Ti-doped polar orthorhombic Hf0.25Zr0.75O2 (Pca2₁) with Ti on 6.25% of cation sites, stress-free, one quasi-random Zr23Hf7Ti2O64 cell, lowest unconstrained path found for polarization reversal in 32 formula units by HSE06 on r2SCAN+rVV10 geometries (remark: not checked against measurements; may be too low; the saddle is unconfirmed) → polarization reversal barrier 31.3 meV per formula unit
polar orthorhombic (Pca21) ZrO2 with uncompensated vacancies on 1.56% of the O sites, (111) film at 0% biaxial strain, Zr32O63 cell, uniform polarization reversal with the polar and spacer layers swapping roles by r2SCAN+rVV10 (remark: not checked against measurements) → polarization reversal barrier 41.7 meV per formula unit, E_reversed − E_initial (dopants fixed in place) 7.8 meV per formula unit, spontaneous polarisation along c, taken as half the switched charge 54.4 μC/cm2, OOP spontaneous polarization 31.8 μC/cm2
polar orthorhombic (Pca21) ZrO2 with La on 6.25% of the cation sites and Ta on 6.25% of the cation sites, (001) film at 0% biaxial strain, one quasi-random Zr28La2Ta2O64 cell, uniform polarization reversal through the tetragonal structure by HSE06 on r2SCAN+rVV10 geometries (remark: not checked against measurements) → polarization reversal barrier 30.6 meV per formula unit
Pca2_1 Hf0.5Zr0.5O2:(Al,Gd) with 3.12% Al and 3.12% Gd on the cation sublattice and 1.56% charge-compensating V_O on the O sublattice, stress-free, one quasi-random Hf15Zr15AlGdO63 cell, lowest unconstrained path found for polarization reversal in 32 formula units by r2SCAN+rVV10 (remark: not checked against measurements) → polarization reversal barrier 25.2 meV per formula unit